Simulation summary

monoclinic HfO2 (P21/c), vacancy of Hf, net spin 0 μB at charge -2 and 1 μB at charge -3, in a metastable form at charge -2; r2SCAN meta-GGA (remark: one charge is never the lowest (negative U); one vibration describes it poorly; such barriers missed their lab check, and real ones can be far lower); electron capture barrier E$_{b}$ (classical, CCD, initial charge state q = -2) 0.01 eV